First-principles data

We ran r²SCAN on N-site Se at an a-type TED in GaN (space group No. 186) (Burgers vector 1/3⟨11-20⟩, line along [0001], glide plane (1-100), core structure: 5/7 ring, one defect per 10.4 Å of line) and found that its distance from Se to its nearest atom (at the core, charge +1) is 2.39 Å, its Löwdin charge of Se (at the core, charge +1) is -0.02 e, its distance of its best site from the core's centre (charge +1) is 3.5 Å and its excess Voronoi volume of its best site in the clean core (charge +1) is 18.4 %.